isolated Zn adatom on the bare InP(110) surface; PBEsol (remark: the same calculation in r2SCAN+rVV10 missed its lab check on barriers; the adatom is metastable, as it's lower once it enters or rearranges the surface); adatom migration barrier for hopping in the most favourable direction 0.457 eV; adatom migration barrier for hopping in the second most favourable direction 0.799 eV
diffusion of the interstitial B along the Σ3 (112)[1-10] symmetric tilt grain boundary in L12 Al3Sc; PBEsol (remark: not checked against measurements); [1-10] migration barrier 1.33 eV
MgZn7Se8 in F-43m, Be on Zn's site, an ordered alloy, on the 24g site with 4 Se neighbours at a mean 2.46 Å; HSE06; sole stable charge state 0.00 e
Si(100)-(2×1):F with one F on each dimer atom, etch step F(g) → F (on its neighbour Si), with the surface's Si-Si parted (the first reaction of F• near the C-Si back bond of (*Si)2CF2; once the site has reacted with 1 F2; C in place of the reacting Si atom), 1.18 nm² cell; r2SCAN+rVV10 (remark: its electronic state is in doubt; the etchant has already bound at the start; the saddle may be that of another motion); r(Si-F) at the TS, bond formed 2.00 Å; lower bound on ν‡, the imaginary frequency at the saddle point 291 cm⁻¹
amorphous indium-zinc oxide (1:1 In:Zn), In atom (bonded to 6 O; to 5 O without the defect; 2.68 Å from the defect) (the lower in shift of 2 such) at interstitial H (charge -1; as a hydroxyl; nearest metals Zn at 2.6 Å, Zn at 2.6 Å, In at 2.7 Å, In at 2.7 Å and Zn at 3.0 Å); r2SCAN (remark: not checked against measurements; a learned potential made the glass; it may ionize in a larger cell; metals trap two of the electrons, and in HSE06 such forms are almost never as stable as charge +1; includes a lasting rearrangement of the glass; without the cell's charged background, about 0.2 eV higher per unit of positive charge; with the core hole its sign may differ); initial-state In 1s binding energy relative to the average for indium in the defect-free film -0.14 eV; initial-state chemical shift of the In 1s XPS binding energy from the same atom's defect-free value -0.43 eV
β-Si3N4(0001) surface with 6.0 NH2 and 6.0 NH groups per nm², etch step (*N)2(*NH)Si(NH2) + HF(g) + MeOH(g) → (*N)2(*NH)SiF + CH3OH(g) + NH3(g) (HF replacing NH2, with MeOH as the proton's relay), 1.50 nm² cell; transition-state theory on r2SCAN+rVV10 (remark: this method missed its lab check on barriers; other bonds change too); log10 of the surface reaction rate constant in s⁻¹ at 25 °C, from the adsorbed state -7.6; log10 of the surface reaction rate constant in s⁻¹ at 250 °C, from the adsorbed state 1.3; log10 of the surface reaction rate constant in s⁻¹ at 600 °C, from the adsorbed state 6.1
rhenium in P63/mmc, No. 194, vacancy-mediated sodium diffusion, on Re's site, paired with a vacancy of Re; r2SCAN (remark: this method missed its lab check on differences between solutes); activation energy for diffusion including vacancy formation, thermal equilibrium vacancies 4.39 eV; activation energy for diffusion with a frozen-in vacancy concentration 1.13 eV
HO2⁻ (O-O intact) cleavage of the Ti-N bond of Ti(OH)3-NH2 in aqueous solution, a cluster model of the oxidised surface of Ti nitride, 3 further explicit waters, etchant at 1 mol/L, a path on which the metal first binds the new group; PBE0-D3(BJ)/SMD//B3LYP-D4 (remark: this method missed its lab check; includes the metal's uptake of water; the metal may hold too few waters); G_rel of the 1st TS (Ti–O formation with 2-fold H transfer, 25 °C, separated reactants as reference) -12.9 kJ mol⁻¹; ΔG(isolated reactants → transition state 2) for cleavage of the Ti–N bond at 25 °C -33.1 kJ mol⁻¹; product-complex free energy at 25 °C, referenced to the free reactants -80.8 kJ mol⁻¹
gallium substituting for hafnium near the interface of amorphous HfO2 on amorphous InGaZn4O7, 0.4 Å into the amorphous HfO2 from interface 2, at a site bonded to 7 O; TASK (remark: one site in one model; a metastable level in HSE06; the same calculation in HSE06 missed its lab check); thermodynamic transition level ε(0/-1) relative to the valence band maximum of amorphous InGaZn4O7 0.07 eV
ClO⁻-mediated Ge–H bond oxidation of the SiGe model cluster Ge(SiH3)3–H in aqueous solution, 3 further explicit waters, etchant at 1 mol/L, one-step oxidation; LC-ωPBE-D3(BJ)/SMD//B3LYP-D4 (remark: this method missed its lab check); Gibbs free energy of association of the separated reactants into the reactant complex at 25 °C 42.4 kJ mol⁻¹; Gibbs energy of the transition state relative to the separated reactants (Ge-O forms, H-O forms, Ge-H breaks and O-Cl breaks, 25 °C) 135.6 kJ/mol; product-complex free energy at 25 °C, referenced to the free reactants -298.3 kJ mol⁻¹
cubic strontium titanate, palladium at an interstitial site, with the pure elements as reservoirs; r2SCAN with HSE06 band edges (remark: a lower state may be missing; not checked against measurements); ΔH_f (E_F = E_VBM + E_g/2) 2.96 eV; equilibrium charge state for a mid-gap Fermi level 2 e
polar orthorhombic Hf0.5Zr0.5O2(111) thin film (space group Pca2_1) with iridium (111) top and bottom electrodes shorted together, 6 cation planes thick, ordered alloy, fcc Ir strained to fit the film, abrupt single-domain model, polarization counted from cubic fluorite, with 1/2 O added and 1/2 H added for each outermost cation at its top interface, polarized toward the top interface, at the interface that the polarization points away from; r2SCAN+rVV10 (remark: not checked against measurements); interfacial Zr–Ir contact density (Zr in the film, Ir in the electrode) 13.3 per nm²; shortest Zr(film)–Ir(electrode) distance 3.06 Å; avg. contact length, film Zr to electrode Ir 3.41 Å
the gas-phase addition MoO2Br2 + SiH3N(CH3)2 → MoO(N(CH3)2)(SiH3O)Br2; r2SCAN-D4//ωB97X-D3(BJ) (remark: not checked against measurements); enthalpy of reaction at 298 K -89.4 kJ mol⁻¹
Si3≡C• dangling bond near the SiO2/4H-SiC polar-face interfaces, model 2, 0.8 Å into the 4H-SiC from interface 2, the C face, (000-1), of 4H-SiC against SiO2, total charge 0, reaction: C• + H2 → C-H + H; RPBE (remark: one path at one site in one model; the start is hardly a minimum; the same calculation in HSE06 missed its lab check); ΔE_rxn -0.04 eV
aluminum nitride, gold-for-aluminum substitution, charge +1, 3 unpaired electrons; HSE06 (partly with r2SCAN force constants) + T-matrix (remark: not checked against measurements; the defect's scattering is probably a little low; a charged defect's resonance can depend on the cell's size; leaves out scattering by the defect's spin or reorientation; from a small supercell, whose images affect the defect strongly); lowest phonon scattering resonance frequency (sharp or broad) from phase-shift analysis 2.4 THz
polar orthorhombic (Pca21) ZrO2 with Si on 3.12% of the cation sites and Ti on 3.12% of the cation sites, stress-free, one quasi-random Zr30SiTiO64 cell; LDA (remark: not checked against measurements; the polar phase is strongly distorted); unit-cell parameter a 5.204 Å; cell length b 5.016 Å; c-axis length 5.026 Å
amorphous indium-zinc oxide (1:3 In:Zn), O atom (neighbours Zn at 1.88 Å (which has 3 O), Zn at 1.92 Å (4 O), Zn at 1.98 Å (4 O); 3.53 Å from the defect) at an O vacancy holding one H (charge 0; as H on metal; the missing O was bonded to 1 In and 3 Zn; nearest metals Zn at 1.6 Å, In at 2.1 Å, Zn at 2.1 Å, Zn at 2.1 Å and Zn at 3.1 Å); r2SCAN (remark: a learned potential made the glass; it may ionize in a larger cell; this form is never the stable one in HSE06); local s spin magnetization inside the PAW sphere 0.004 electrons; p-projected spin density integrated over the atomic PAW sphere 0.048 electrons
a-In–Ga–Zn–O with cation ratio In:Ga:Zn = 2:1:3, Zn atom (bonded to 4 O at 1.83 to 2.25 Å), defect-free, quenched sample 7; HSE06 on r2SCAN geometries (remark: such values missed their lab check; a learned potential made the glass); ⁶⁷Zn NMR quadrupolar coupling parameter C_Q -34.1 MHz
B-niobium pentoxide, lead-for-niobium substitution; r2SCAN; Bader charge on Pb for defect charge state q = +1 2.26 e; Bader charge on Pb for defect charge state q = -1 2.29 e; Bader charge on Pb for defect charge state q = -3 1.50 e
c-boron arsenide, palladium-for-boron substitution; HSE06 (remark: less sure for a partly filled d or f shell); ε(0/+) − E_v 0.54 eV; E_c − ε(0/+) 1.29 eV; ε(−/0) − E_v 1.15 eV; E_c − ε(−/0) 0.67 eV
NiAl in Pm-3m, Sc migration by the vacancy mechanism, on Ni's site, paired with a vacancy of Ni; RPBE on r2SCAN geometries (remark: not checked against measurements; an upper bound; activation energies built on it missed their lab check); migration energy for three-dimensional diffusion 2.45 eV; maximum saddle-point energy of the dopant-moving jumps, with the lowest dopant–vacancy pair as zero 0.95 eV
amorphous indium-zinc oxide (2:1 In:Zn), O atom (neighbours In at 2.10 Å (which has 5 O), In at 2.14 Å (5 O), In at 2.19 Å (5 O), In at 2.21 Å (6 O); 3.18 Å from the defect) at an O vacancy holding one H (charge +1; as H on metal; the missing O was bonded to 2 In and 2 Zn; nearest metals Zn at 1.8 Å, Zn at 2.0 Å, In at 2.1 Å, In at 3.0 Å and In at 3.7 Å); r2SCAN (remark: such values missed their lab check; a learned potential made the glass; includes a lasting rearrangement of the glass); electric quadrupole coupling constant C_Q of the O-17 nucleus 3.14 MHz; asymmetry η_Q of the quadrupole coupling tensor 0.52
solid Mn(C5H4I)(CO)3 (C5H4I has SMILES Ic1cc[cH-]c1), molecular crystal, space group P212121, 4 formula units per primitive cell; r2SCAN-D4//rev-vdW-DF2 (remark: the same calculation in rev-vdW-DF2 missed its lab check on differences between like compounds); E_sub (no ZPE or thermal corrections) 87.2 kJ mol⁻¹; molar enthalpy of sublimation at T = 298 K 82.1 kJ mol⁻¹; dispersion component (D4) of the static energy of sublimation 48.8 kJ mol⁻¹
HZO in Pc, No. 7, aluminum-nitrogen pair (Al_Zr–N_O), polar orthorhombic phase, Hf and Zr in alternate (001) planes, charge +1, spin 1/2, on the O site with 1 Hf and 2 Zr at a mean 2.11 Å, about C1 symmetry, nucleus: O with 1 Al at 1.92 Å and 2 Hf at 2.06 to 2.13 Å, 2.68 Å from the atom with the most spin; PBEsol on HSE06 geometries; Fermi contact hyperfine coupling a_iso of ¹⁷O -4.36 MHz; ¹⁷O dipolar hyperfine coupling T (A∥ = a_iso + 2T) -3.75 MHz; oxygen-17 quadrupole coupling constant (QCC) 1.69 MHz; net spin within the atom's Voronoi cell 0.023 electrons